{"formula": "methylated a-SiO2 representing SiOCH, with surface densities of 2.8 nm⁻² for Si-CH3 and 1.4 nm⁻² for OH", "case": "H2 adsorbed on a full inhibitor layer of (diethylamino)trimethylsilane (bound by SiMe3(NEt2) + H* → SiC3H9* + C4H11N; 0.7 per nm²), 1.45 nm² slab cell, gas phase at 10 Pa", "xc": "transition-state theory on ωB97M-V//r2SCAN+rVV10", "remark": "r2SCAN+rVV10 missed its lab check on layers' densities and losses; one patch of a glass that a learned potential made; the slab may have a lower form", "base-10 logarithm of the equilibrium fractional coverage of the intact adsorbate at 250 °C, without reactions": -7.6}
{"formula": "bare Ru(0001)", "case": "tetrakis(ethylmethylamido)hafnium adsorbed on a full inhibitor layer of trimethoxy(propyl)silane (bound by Si(nPr)(OMe)3 → SiC6H15O3* + ½ H2; 1.9 per nm²), less one molecule per cell,, 1.57 nm² cell, gas at 10 Pa", "xc": "transition-state theory on optB88-vdW//r2SCAN+rVV10", "remark": "not checked against measurements; the inhibitors move aside, over an unknown barrier; with estimated vibrations", "base-10 logarithm of the equilibrium fractional coverage of the intact adsorbate at 250 °C, without reactions": -1.3}